Calculated properties

crystal & space group & case & method & remark & result \\
\hline
InPd₄Gd & F4̄3m & - & SevenNet-0 (machine-learned potential) & - & atomic volume 18.5 Å³ per atom \\
In₂Ni₂Sr & C2/m & - & r²SCAN & - & atomic volume 21.4 Å³ per atom \\
CuTi₃ (110) surface & P4/mmm & film thickness 4.0 Å & r²SCAN & - & electron work function 4.09 eV \\
Cu₃Pd₃Cr & - & (0001)-cut slab, ~11 Å thick, indexed on the ordered crystal's axes & HISS & not the ground state & computed bandgap 0.00 eV \\
AlGa₃Y₄ & Pmm2 & neutral xenon in an interstitial position (Xeᵢ), 32-atom simulation cell, with respect to the elemental phases & r2SCAN-L & doubtful: it includes the strain energy of another functional's geometry & formation energy E_f 5.80 eV \\
Ir₂S₃ & Pbcn & platinum-on-iridium substitution (Pt_Ir), 1 of 16 replaced & r²SCAN & - & substitution energy 1.02 eV \\
Te₂O₃F₂ & P1̄ & - & HSE06+D3 & - & computed width of the largest electronic gap close to E_F 4.816 eV; computed HOMO-LUMO gap 4.816 eV \\
WRu3Al2 & P4/mmm & - & GGA-PBEsol & - & density of states N(E) averaged over approximately E_F ± 0.2 eV 0.573 states/eV per atom; G_H 110.5 GPa; Hill-averaged Young's modulus 288.4 GPa; elastic stiffness c11 342.8 GPa; elastic stiffness c12 173.1 GPa; elastic stiffness c13 204.3 GPa \\
TiHf₃S₅Se₃ & - & neutral vacancy on the selenium sublattice (V_Se) (site 3 of 3) in a sheet, 36-atom supercell & HISS & doubtful: a hybrid seldom loses a moment, so this one has probably kept a false state from its start & computed width of the largest electronic gap close to E_F 1.316 eV; computed HOMO-LUMO gap 1.316 eV; total spin magnetic moment of the cell 0.000 Bohr magnetons; maximum local spin moment 0.820 Bohr magnetons \\
Mn₂SrC₂ & I4/mmm & - & optB88-vdW & - & density of states N(E) averaged over approximately E_F ± 0.2 eV 0.653 states/eV per atom; electron spin polarization in an energy window around E_F -37.51 %; maximum local spin moment 1.634 Bohr magnetons \\
ZrPbO₃ (110) surface & P2₁/c & film thickness 8.7 Å & r2SCAN+rVV10 & - & surface energy σ 1.04 J/m^2 \\
FeMoO4Cl & P4/nmm & - & PBEsol+SOC & not the ground state & net magnetization 0.71 μ_B/atom \\
Cd₄Se₃Te & Pc & antimony-on-tellurium substitution (Sb_Te), 1 of 4 replaced & r²SCAN & - & unit cell dimension a 8.497 Å; unit-cell parameter b 7.701 Å; c lattice constant 8.347 Å; ⟨d_NN⟩ (dopant site, 4-fold coordination) 2.769 Å; relative change in volume per atom -0.103 % \\
AlIn₃P₂SbAs & Cm & - & GGA-PBEsol & - & formation enthalpy -0.19 eV atom⁻¹ \\
Zr4GaSi & I422 & - & GGA-PBEsol & - & density of states N(E) averaged over approximately E_F ± 0.4 eV 0.829 states/eV per atom \\
Y4Bi3 & I-43d & - & GGA-PBEsol & - & density of states N(E) averaged over approximately E_F ± 0.4 eV 0.929 states/eV per atom \\